Calculated properties

Crystal	System	Method	Remark	Shortest Co-C distance [Å]	Co-O distance [Å]
gaseous CoCp(thf)⁻	quartet, in loosely held pieces, anion of: (cyclopentadienyl)(tetrahydrofuran)cobalt	ωB97X-D3(BJ)	the ion is at best metastable	2.362	4.814